DFT-PBEsol run on CdHgZn3Te5 (Imm2) finished: formation energy = -0.3 eV/atom
DFT-HSE06 run on ZrVCo (Imma) (remark: doubtful: it relaxed to a cell whose proportions differ from the given one's by over 8%) finished: formation energy = 0.0 eV/atom
DFT-r2SCAN run on NiPtLa (Imma, No. 74) finished: formation energy = -0.8 eV/atom
DFT-r2SCAN run on Hg4MgS3Te2 (R3m, No. 160) finished: formation energy = -0.3 eV/atom
DFT-r2SCAN run on AlCuPd2 (Cmmm, No. 65) finished: formation energy = -0.6 eV/atom
DFT-HSE06 run on MnCaSe2O8 (C2/m, No. 12) finished: formation energy = -1.4 eV/atom
DFT (LDA) run on Sn7S3Se4 (R3m, No. 160) finished: formation energy = -0.4 eV/atom
DFT-PBEsol run on InZnSc2 (Fm-3m, No. 225) finished: formation energy = -0.4 eV/atom
r2SCAN+rVV10 run on potassium hexafluorotantalate (KTaF6) (Fm-3m, No. 225) finished: formation energy = -3.5 eV/atom
DFT (LDA) run on In4NP2As (Pm, No. 6) finished: formation energy = -0.1 eV/atom
DFT-r2SCAN run on Cu2GeSeTe2 (Cmc2_1, No. 36) finished: formation energy = -0.1 eV/atom
DFT-PBEsol run on Zr3YN4 (Pm-3m, No. 221) finished: formation energy = -1.9 eV/atom
DFT-r2SCAN run on MgTl2GeS4 (I-42m, No. 121) finished: formation energy = -0.8 eV/atom
DFT-HSE06 run on LaSi2Al2 (I4/mmm, No. 139) (remark: doubtful: it includes the strain energy of another functional's geometry) finished: formation energy = -0.4 eV/atom
BLYP run on Zr2TiSi2 (P4/mbm, No. 127) finished: formation energy = -0.7 eV/atom
DFT-r2SCAN run on GaNiPdTi (F-43m, No. 216) finished: formation energy = -0.6 eV/atom
PET-MAD-S 1.6 (machine-learned potential) run on Ag2Cu (P4/nmm) finished: formation energy = 0.1 eV/atom
DFT-PBEsol run on SnPbMg2Se4 (Pmm2, No. 25) finished: formation energy = -0.8 eV/atom
PET-OMat-S (machine-learned potential) run on CuTaMg2 (I4/mmm, No. 139) finished: formation energy = 0.3 eV/atom
DFT-HSE06 run on NbLuGe4 (Amm2, No. 38) finished: formation energy = -0.4 eV/atom
DFT-PBEsol run on Al2Ga3BAs6 (P3m1, No. 156) finished: formation energy = -0.2 eV/atom
r2SCAN+rVV10 run on AuIr2Cr3Zr6 (Cmmm, No. 65) finished: formation energy = -0.3 eV/atom
PET-MAD-S 1.6+D3(BJ) (machine-learned potential) run on TaMg2N3 (C2/c, No. 15) finished: formation energy = -1.4 eV/atom
DFT-HSE06 run on CuAuHf (P4/nmm, No. 129) finished: formation energy = -0.3 eV/atom
vdW-DF2 run on GaIn2Zr (I4/mmm, No. 139) finished: formation energy = -0.1 eV/atom
r2SCAN+SOC run on AlAg2SrGe (Imm2, No. 44) (remark: doubtful: it includes the strain energy of another functional's geometry) finished: formation energy = -0.3 eV/atom
DFT-HSE06 run on Mg2AgAu4 (I4/mmm) finished: formation energy = -0.3 eV/atom
OFR2 run on Y2CuAu (Fm-3m) finished: formation energy = -0.6 eV/atom
SCAN+rVV10 run on SrNi2Al (R-3m) finished: formation energy = -0.4 eV/atom
r2SCAN-L run on GaCu2Ag4 (I4/mmm, No. 139) (remark: doubtful: it includes the strain energy of another functional's geometry) finished: formation energy = 0.1 eV/atom
MACE-MPA-0 (machine-learned potential) run on Y2Si2O7 (P21/m) finished: formation energy = -3.4 eV/atom
DFT (LDA) run on ZrAgKF6 (P312, No. 149) (remark: doubtful: it includes the strain energy of another functional's geometry) finished: formation energy = -3.1 eV/atom